ordered Hf<sub>0.5</sub>Ti<sub>1.5</sub>Mn (101) surface (space group P4/mmm), 8.6 Å thick layer by rMS-RPBEl (remark: doubtful) => electron work function 3.61 eV
TiNbO4, (110) film, about 7 Å thick ({100} on the underlying tetragonal axes), with Se for the outermost O by PBEsol => electron work function 5.25 eV
V<sub>10</sub>Mo (100) surface (space group C2/m), 5.3 Å thick layer by PBEsol => electron work function 3.74 eV
LaIrRhSb<sub>2</sub> (100) surface (space group P4/nmm), 6.8 Å thick layer by r2SCAN+SOC => electron work function 4.05 eV
ReTa₂S₅Se (space group Cm, no. 8), ultrathin sheet, 1L by rev-vdW-DF2 (remark: doubtful) => electron work function 6.07 eV
Pt<sub>7</sub>Pd<sub>2</sub> (0001) surface (space group P-31m), 13.5 Å thick layer by HISS => electron work function 6.00 eV
Ni<sub>2</sub>AuZn, slab model of the (100) surface, around 8 Å in thickness, indices relative to the ordered structure's axes, outermost Au exchanged for Pt by HSE06 (remark: doubtful: the cells may be in different spin or electronic states, so their differences needn't come from the stated change) => electron work function 4.62 eV
AgCu<sub>3</sub>, slab model of the (110) surface, ~8 Å slab cut parallel to {100} of the cubic parent structure, with Pt occupying the outermost Ag sites by PBEsol => electron work function 5.00 eV
Au<sub>2</sub>Zn<sub>3</sub> (10-10) surface (space group P-3m1), 11.1 Å thick layer by GAM => electron work function 4.26 eV
MnPt<sub>2</sub>Sn<sub>4</sub> (0001) surface (space group R-3m), 9.1 Å thick layer by HSE06 => electron work function 4.11 eV
PtNiZn3 (space group C2/c), (110) surface, 8.2 Å film by HSE12 => electron work function 4.36 eV
Sc4ZrZn (space group P4/mmm), (110) surface, 4.5 Å film by r2SCAN+D3(BJ)-ATM => electron work function 3.17 eV
Hf3NbCN2 (space group Imm2), (010) surface, 11.3 Å film by vdW-DF-cx => electron work function 3.00 eV
Zn<sub>2</sub>In<sub>2</sub>S<sub>5</sub>, v<sub>Zn</sub><sup>0</sup> (site 1 of 2) in a sheet, 36-atom simulation cell by HSE06 (remark: doubtful) => electron work function 6.14 eV
Y<sub>3</sub>NiSn<sub>5</sub> (10-10) surface (space group P-62m), 19.9 Å thick layer by LDA => electron work function 3.59 eV
ScPt<sub>2</sub>Si (110) surface (space group Cmcm), 6.9 Å thick layer by r2SCAN => electron work function 5.08 eV
Hf<sub>2</sub>PtSe<sub>4</sub>Te<sub>2</sub>, Bi<sub>Te</sub> (next to 2 Hf and 1 Pt) in a sheet, on 1 of 10 sublattice sites by HSE06 (remark: doubtful: the run may have ended in a false, metastable or unconverged electronic or spin state) => electron work function 4.45 eV
Ru<sub>2</sub>CuAl<sub>3</sub>, slab model of the (010) surface, ~12 Å slab cut parallel to {110} of the cubic parent structure, with Co occupying the outermost Ru sites by HSE06 (remark: doubtful) => electron work function 4.69 eV
Si<sub>4</sub>CGe<sub>3</sub> (100) surface (space group I-42m), 5.2 Å thick layer by PBEsol (remark: doubtful) => electron work function 4.66 eV
HgP<sub>2</sub> (11-20) surface (space group P6<sub>3</sub>/mmc), 9.9 Å thick layer by PBEsol => electron work function 4.99 eV
Nb<sub>2</sub>IrSi<sub>2</sub> (100) surface (space group P4/mbm), 9.2 Å thick layer by r2SCAN => electron work function 4.30 eV
Y<sub>4</sub>Pd<sub>2</sub>Ag (10-11) surface (space group R-3m), 8.4 Å thick layer by HISS => electron work function 2.84 eV
AlCu, slab model of the (010) surface, around 8 Å in thickness, indices relative to the ordered structure's axes, outermost Al exchanged for In by MS0 => electron work function 4.30 eV
Ni<sub>8</sub>ZnSi<sub>2</sub> (001) surface (space group Immm), 10.6 Å thick layer by r2SCAN => electron work function 4.99 eV
SrCa<sub>2</sub>Zn<sub>3</sub> (110) surface (space group P4/mmm), 10.4 Å thick layer by PBEsol => electron work function 3.02 eV
Ag2Cu4Al (space group R3m), (11-20) surface, 5.5 Å film by PBEsol => electron work function 4.29 eV
Zr<sub>2</sub>Rh<sub>2</sub>Ag (100) surface (space group P4/mbm), 11.2 Å thick layer by WC => electron work function 3.80 eV
ordered Mg<sub>0.5</sub>Zn<sub>2.5</sub>Hf<sub>2</sub> (110) surface (space group P4/mmm), 6.9 Å thick layer by PBEsol => electron work function 4.19 eV
ordered Ba<sub>0.5</sub>Sr<sub>1.5</sub>Zn (110) surface (space group C2/m), 8.6 Å thick layer by PBEsol => electron work function 2.60 eV
Ba<sub>4</sub>LaO<sub>5</sub> (100) surface (space group I4), 4.3 Å thick layer by r2SCAN => electron work function 1.95 eV
NiSnBi, (11-20) film, about 8 Å thick (on the ordered crystal's own axes) by HISS (remark: doubtful) => electron work function 4.55 eV
ZrCd (space group P4/nmm), (110) surface, 4.3 Å film by HSE06 => electron work function 3.63 eV